Calculated properties

Task: estimate the DFT (r2SCAN) result for AgBGe2O6 [C2/c].
Answer: mean electron effective mass 0.40 m_e

Q: What does r²SCAN+rVV10 give for AlGaInSb3 [Imm2]?
A: The mean electron effective mass is 0.07 m_e.

Q: What does DFT (r2SCAN) give for FSiSr [R-3m]?
A: The mean electron effective mass is 0.33 m_e.

Task: estimate the DFT (r2SCAN) result for LaLiMo2O8 [I-4].
Answer: mean electron effective mass 4.10 m_e